MgScV2O6 (P1) by r²SCAN+U -> volume 10.3 Å3/atom
LiTlSe2 (P-3m1) by r2SCAN -> volume 22.9 Å3/atom